Calculated properties

According to PBEsol, Cs2CaCl2I2 (I4/mmm, tetragonal) has a shear modulus (Hill average) of 7.12 GPa, a Young's modulus (Hill average) of 18.61 GPa, an elastic constant C11 of 38.45 GPa, an elastic constant C12 of 12.17 GPa and an elastic constant C13 of 5.15 GPa.

According to PET-OMAD-S (machine-learned potential), Ti6PdAu (Pm-3, cubic) has a shear modulus (Hill average) of 64.73 GPa, a Young's modulus (Hill average) of 167.2 GPa, an elastic constant C11 of 224.6 GPa, an elastic constant C12 of 88.65 GPa, an elastic constant C44 of 62.64 GPa and a Poisson's ratio (Hill average) of 0.292.

According to PET-OMAD-S (machine-learned potential), iridium trifluoride (IrF3) (R-3c, rhombohedral) has a shear modulus (Hill average) of 27.33 GPa, a Young's modulus (Hill average) of 71.32 GPa, an elastic constant C11 of 87.96 GPa, an elastic constant C12 of 30.46 GPa, an elastic constant C13 of 56.80 GPa and an elastic constant C33 of 98.66 GPa.

At the PBEsol level, KSrP (F-43m) shows a shear modulus (Hill average) of 14.53 GPa, a Young's modulus (Hill average) of 37.44 GPa, an elastic constant C11 of 57.48 GPa, an elastic constant C12 of 15.39 GPa and an elastic constant C44 of 11.30 GPa.

At the PBEsol+D3(BJ)-ATM level, ZnSnF6 (Fm-3m) shows a shear modulus (Hill average) of 33.11 GPa, a Young's modulus (Hill average) of 88.42 GPa, an elastic constant C11 of 191.0 GPa, an elastic constant C12 of 38.79 GPa and an elastic constant C44 of 17.49 GPa.

According to HSE06, BaAs2 (C2/c, monoclinic) has a shear modulus (Hill average) of 6.73 GPa, a Young's modulus (Hill average) of 19.12 GPa, a Poisson's ratio (Hill average) of 0.421, a longitudinal speed of sound in a polycrystal of 2.985 km/s, a transverse speed of sound in a polycrystal of 1.101 km/s and an elastic Debye temperature of 121.6 K.

According to EAM (force field), AgZr6Al (P4/mmm, tetragonal) has a shear modulus (Hill average) of 25.85 GPa, a Young's modulus (Hill average) of 70.89 GPa, an elastic constant C11 of 107.1 GPa, an elastic constant C12 of 83.67 GPa, an elastic constant C13 of 84.06 GPa and an elastic constant C33 of 106.3 GPa.

According to MACE-MPA-0 (machine-learned potential), NbCoAg (P63/mmc) has a shear modulus (Hill average) of 24.81 GPa, a Young's modulus (Hill average) of 71.01 GPa, an elastic constant C11 of 217.7 GPa, an elastic constant C12 of 192.7 GPa, an elastic constant C13 of 98.88 GPa and an elastic constant C33 of 327.2 GPa.

According to PET-MAD-S 1.6 (machine-learned potential), Al2Se5 (I4/m, tetragonal) has a shear modulus (Hill average) of 22.51 GPa, a Young's modulus (Hill average) of 52.00 GPa, an elastic constant C11 of 54.53 GPa, an elastic constant C12 of -7.46 GPa, an elastic constant C13 of 16.53 GPa and an elastic constant C33 of 86.00 GPa.

At the PET-OMat-S (machine-learned potential) level, V3Cu (Cmmm, orthorhombic) shows a shear modulus (Hill average) of 49.68 GPa, a Young's modulus (Hill average) of 135.2 GPa, a Poisson's ratio (Hill average) of 0.361, a longitudinal speed of sound in a polycrystal of 5.761 km/s, a transverse speed of sound in a polycrystal of 2.685 km/s and an elastic Debye temperature of 382.5 K.

At the PET-OMAD-S (machine-learned potential) level, V4C (I41/amd, tetragonal) shows a shear modulus (Hill average) of 93.55 GPa, a Young's modulus (Hill average) of 247.1 GPa, an elastic constant C11 of 405.4 GPa, an elastic constant C12 of 163.7 GPa, an elastic constant C13 of 134.3 GPa and an elastic constant C33 of 396.2 GPa.

According to SevenNet-l3i5 (machine-learned potential), RbKTl2Cu4Te4 (C2/m, monoclinic) has a shear modulus (Hill average) of 12.50 GPa, a Young's modulus (Hill average) of 32.69 GPa, a Poisson's ratio (Hill average) of 0.308, a longitudinal speed of sound in a polycrystal of 2.724 km/s, a transverse speed of sound in a polycrystal of 1.436 km/s and an elastic Debye temperature of 154.4 K.

At the PET-OMAD-S (machine-learned potential) level, RbBeSb (P-6m2) shows a shear modulus (Hill average) of 24.16 GPa, a Young's modulus (Hill average) of 57.84 GPa, an elastic constant C11 of 91.10 GPa, an elastic constant C12 of 19.40 GPa, an elastic constant C13 of 7.58 GPa and an elastic constant C33 of 50.49 GPa.

At the PET-OMAD-S (machine-learned potential) level, GaAlSb2 (Pmm2) shows a shear modulus (Hill average) of 27.67 GPa, a Young's modulus (Hill average) of 69.65 GPa, a Poisson's ratio (Hill average) of 0.259, a Vickers hardness (empirical estimate) of 4.178 GPa, a longitudinal speed of sound in a polycrystal of 4.165 km/s and a transverse speed of sound in a polycrystal of 2.376 km/s. When Al0.5Ga0.5Sb (alloy, F-43m) is measured, the Knoop hardness is 335 kgf/mm² (polycrystal).

At the SevenNet-0 (machine-learned potential) level, CdB2PbO6 (R-3, rhombohedral) shows a shear modulus (Hill average) of 38.47 GPa, a Young's modulus (Hill average) of 102.1 GPa, an elastic constant C11 of 192.1 GPa, an elastic constant C12 of 90.21 GPa, an elastic constant C13 of 66.35 GPa and an elastic constant C33 of 106.8 GPa.

At the PET-MAD-S 1.6 (machine-learned potential) level, La2CuAuZn4Ge2 (Amm2, orthorhombic) shows a shear modulus (Hill average) of 32.49 GPa, a Young's modulus (Hill average) of 86.26 GPa, a highest zone-centre vibration of the computed cell of 231.8 cm⁻¹, an energy of mixing from LaAuZn2Ge and LaCuZn2Ge in the I4mm structure of 0.084 meV/atom, a Poisson's ratio (Hill average) of 0.328 and a longitudinal speed of sound in a polycrystal of 3.956 km/s.